Computed values

Calculations on an ordered alloy with S on 1 of 16 Mo sites in Mo (space group Im-3m) (neutral Mo15S cell of symmetry P4mm, in tension along [100], other stresses relaxed) with r²SCAN (remark: the cell distorts with no load, and only one orientation of that was followed) yield a transverse strain perpendicular to the loading direction and to [010] at 15% tensile strain of -3.5 %, a transverse strain perpendicular to the loading direction and to [010] at 17.5% tensile strain of -4.1 % and a transverse strain perpendicular to the loading direction and to [010] at 20% tensile strain of -4.9 %.